DFT results

Task: estimate the LDA result for polar o-Hf0.75Zr0.25O2 with 6.25% of the cations replaced by Al and 1.56% of the O sites left vacant as compensation (0 GPa, one Hf23Zr7Al2O63 quasirandom supercell, lowest of the unconstrained ferroelectric switching paths found, 32 formula units) (remark: not checked against measurements).
Answer: ferroelectric switching barrier 31.8 meV per formula unit